Simulation summary

| compound | system | theory | remark | result |
|---|---|---|---|---|
| vacant O site near the boundary between non-crystalline SiO$_2$ and non-crystalline InGaZnO$_4$ (model 2) | 5.4 Å into the amorphous SiO2 from interface 1, total charge 0, reaction: Si-Si + HF → Si-F + H-Si | r2SCAN+rVV10 | one path at one site in one model; not checked against measurements | activation barrier in the forward direction 1.97 eV; E$_{TS}$ − E$_{FS}$ 2.87 eV; reaction energy -0.91 eV |
| amorphous InGaZnO4 of low density (5.24 g/cm³) | O atom (bonded to 1 In, 1 Ga and 1 Zn; 2.35 Å from the defect) at interstitial H (charge +1; as a hydroxyl; nearest metals Zn at 2.4 Å, In at 2.6 Å, In at 2.9 Å, In at 3.1 Å and Ga at 3.2 Å) | r²SCAN | such values missed their lab check; a learned potential made the glass | ¹⁷O QCC (C_Q) 4.37 MHz; EFG asymmetry parameter η 0.27 |
| hydrogenated amorphous silicon carbonitride (SiCN:H) with 39% H (modelled as Si36N22C28H54) | one CH4 molecule, at one cell's bottleneck, centred 1.97 Å from the nearest atom of the undisturbed glass, closest contact H to H 1.70 Å, at the transition state | r2SCAN+rVV10 | the glass is a bond-switching model | net Bader charge on the molecule 0.00 e; longest molecular bond length 1.091 angstrom; largest single-atom displacement of the glass network 0.46 angstrom; energy cost of deforming the glass 0.21 eV |
| amorphous SiO2 with 4.1 OH per nm² | Si atom (in Cl5Si2; bonded to 2 Cl and Si, and to O of the surface) of the adsorbed product of the step O-H* + Si2Cl6 → O-Si(SiCl3)Cl2* + HCl (SiCl3 = trichlorosilyl), coverage 0.69 per nm² | PBEsol ΔSCF on r2SCAN+rVV10 geometries | not checked against measurements; one small patch, and a learned potential made the glass; the surface is metastable, as it has a lower form; the product may have lower forms | Si 2p3/2 XPS chemical shift referenced to the Si atom bonded to Si and 3 Cl in the free Si$_2$Cl$_6$ molecule -0.66 eV |
| otherwise H-terminated Ge(110) | reaction H2S(g) → SH* + H* (dissociative adsorption) at two bonded surface atoms (bare Ge and bare Ge), cell cross-section 1.36 nm² parallel to the surface | transition-state theory on HSE06-D3(BJ)//r2SCAN+rVV10 | r2SCAN+rVV10 missed its lab check on barriers | log10 of the gas-surface reaction rate in s⁻¹ per free site at a reactant gas pressure of 1 Torr and 300 °C 4.5; log10 of the gas-surface reaction rate in s⁻¹ per free site at a reactant gas pressure of 1 Torr and 400 °C 4.1; log10 of the gas-surface reaction rate in s⁻¹ per free site at a reactant gas pressure of 1 Torr and 500 °C 3.8; log10 k (s⁻¹) for barrier crossing from the adsorbed state, 300 °C 8.7; log10 k (s⁻¹) for barrier crossing from the adsorbed state, 400 °C 9.3; log10 k (s⁻¹) for barrier crossing from the adsorbed state, 500 °C 9.7 |
| clean Si(100)-p(2×2) surface with asymmetric dimers | Cl atom (bonded to Si of the surface) of reacted TaCl5 (split into Cl4Ta (on Si) and Cl (on Si)), 0.85 nm⁻² coverage | r2SCAN ΔSCF on r2SCAN+rVV10 geometries | not checked against measurements; other products may be lower | core-level shift (CLS) of Cl 2p3/2 with respect to the mean over the distinct Cl atoms bound to Ta in the free TaCl$_5$ molecule -1.98 eV; initial-state part of the Cl 2p3/2 shift (relative to Cl bonded to Ta in gaseous TaCl5, the mean over its unlike such atoms) -0.40 eV; final-state (screening) part of the Cl 2p3/2 shift (relative to Cl bonded to Ta in gaseous TaCl5, the mean over its unlike such atoms) -1.58 eV |
| pristine bixbyite In$_2$O$_3$(111) surface | ligand transfer O* + BBr3 → O-BBr2* + Br*, which hands Br to a top In atom (originally bonded to 5 O), simulation cell with a 1.78 nm² cross-section parallel to the surface | HSE06-D3(BJ)//r2SCAN+rVV10 | not checked against measurements; a higher saddle may lie on the way; the barrier may be largely the molecule's release from another site; the ligand ends on another atom; the saddle covers only a later part of the step | energy barrier from the adsorbed state 1.03 eV; relative energy of the transition state, with the separated reactants as zero -2.09 eV |
| the reaction IrCl(CO)3* + Si(CH3)3* → Ir(CO)3* + SiCl(CH3)3* on Ir(111) | - | r2SCAN+rVV10//rev-vdW-DF2 | the same calculation in rev-vdW-DF2 missed its lab check | activation energy relative to the separately adsorbed reactants 1.52 eV |